First-principles data

Mo4Nb4W3(110) surface in C2/m, d_slab = 4.4 Å
functional: r2SCAN meta-GGA
density of states within about 0.2 eV of the Fermi level: 1.083 states/eV per atom

ScAg2Zn in P4mm, (110) surface, 4.7 Å film
functional: N12
density of states within about 0.2 eV of the Fermi level: 0.902 states/eV per atom

WSi2C3 in Imm2, (010) surface, 19.1 Å film
functional: r²SCAN+SOC
density of states within about 0.2 eV of the Fermi level: 0.266 states/eV per atom

GaLa4Sb(100) surface in C2/c, d_slab = 4.1 Å
functional: HISS
density of states within about 0.2 eV of the Fermi level: 1.254 states/eV per atom

Ag2BaCaZn2(11-20) surface in P-3m1, d_slab = 7.0 Å
functional: DFT (PBEsol)
density of states within about 0.2 eV of the Fermi level: 0.636 states/eV per atom

AsAuLa(11-20) surface in P3m1, d_slab = 6.6 Å
functional: MS-PBEl
density of states within about 0.2 eV of the Fermi level: 0.445 states/eV per atom

NbSbSi in P4/nmm
functional: r2SCAN meta-GGA
density of states within about 0.2 eV of the Fermi level: 0.157 states/eV per atom

CaPtAuAl2 in P4/nmm
functional: optB88-vdW
density of states within about 0.2 eV of the Fermi level: 0.511 states/eV per atom

NNi6Pd2, (111)-oriented film, ≈8-Å-thick layer, indices in the ordered crystal's lattice basis
functional: rVV10
density of states within about 0.2 eV of the Fermi level: 1.412 states/eV per atom

Bi4SeY5(100) surface in I4/m, d_slab = 4.8 Å
functional: HSE06 hybrid DFT
density of states within about 0.2 eV of the Fermi level: 0.458 states/eV per atom

MoNi2Si2 in P4/mbm
functional: DFT-LDA
density of states within about 0.2 eV of the Fermi level: 0.157 states/eV per atom

AgFe2Pd8, (100)-oriented film, ≈13-Å-thick layer, indices in the ordered crystal's lattice basis
functional: DFT (PBEsol)
density of states within about 0.2 eV of the Fermi level: 0.784 states/eV per atom
spin polarisation near the Fermi level: -38.26 %
largest spin moment on one atom: 3.405 μB